Q: What does DFT (PBEsol) give for KLu2NbO6 [#146]?
A: The bulk modulus is 124 GPa.

Task: estimate the DFT (PBEsol) result for Co2NbNi2Rh [#44].
Answer: bulk modulus 235 GPa

Task: estimate the PET-OMat-S (machine-learned potential) result for AlV7 [#65].
Answer: bulk modulus 160 GPa

Q: What does DFT (PBEsol) give for PtS7SeSn3 [#160]?
A: The bulk modulus is 42 GPa.

Task: estimate the PET-OMat-S (machine-learned potential) result for ZnTlAsSe [R3m].
Answer: bulk modulus 44 GPa

Task: estimate the DFT (PBEsol) result for NbSbZr [#139].
Answer: bulk modulus 139 GPa

Task: estimate the DFT (PBEsol) result for CdIn4P4S [R3m].
Answer: bulk modulus 65 GPa

Q: What does PET-OMat-S (machine-learned potential) give for CoIr3La2Ti4 [#38]?
A: The bulk modulus is 121 GPa.

Task: estimate the SevenNet-0 (machine-learned potential) result for C2SiTi [#26] (remark: doubtful: the cell is unstable against strain in DFT).
Answer: bulk modulus 158 GPa

Task: estimate the PET-OMAD-S (machine-learned potential) result for Au3Bi2H3La3Sb [#146].
Answer: bulk modulus 65 GPa

Task: estimate the optB88-vdW result for CdCl6RhTl [#149].
Answer: bulk modulus 23 GPa

Q: What does PET-MAD-S 1.6 (machine-learned potential) give for AgK5O2Po [#123]?
A: The bulk modulus is 23 GPa.

Task: estimate the DFT (PBEsol) result for In2Ga2NSb3 [Pmm2].
Answer: bulk modulus 55 GPa

Task: estimate the DFT (PBEsol) result for HfNi2P2 [#164].
Answer: bulk modulus 181 GPa

Q: What does DFT (PBEsol) give for As2SSc3 [#164]?
A: The bulk modulus is 96 GPa.

Q: What does DFT (PBEsol) give for ordered Hf0.5ZrTi0.5N [#38]?
A: The bulk modulus is 197 GPa.

Task: estimate the DFT (PBEsol) result for Ca3SbBr3 [Pm-3m].
Answer: bulk modulus 33 GPa

Q: What does PET-OMat-S (machine-learned potential) give for Co3FeSn8 [#89]?
A: The bulk modulus is 83 GPa.

Q: What does SevenNet-0 (machine-learned potential) give for MgAs2 [I4122]?
A: The bulk modulus is 30 GPa.

Q: What does HSE06+D3(BJ) give for ordered Hf0.5Ti0.5NBr [#10]?
A: The bulk modulus is 66 GPa.

Q: What does DFT (r2SCAN) give for HfNb5 [Cmmm]?
A: The bulk modulus is 157 GPa.

Q: What does DFT (r2SCAN) give for Al9NiTi2 [#2]?
A: The bulk modulus is 108 GPa.

Task: estimate the DFT (PBEsol) result for F6LuW [#225].
Answer: bulk modulus 98 GPa

Task: estimate the MACE-MPA-0+D3(BJ) (machine-learned potential) result for ordered Rb2Sr2As0.5P0.5Bi [#107].
Answer: bulk modulus 20 GPa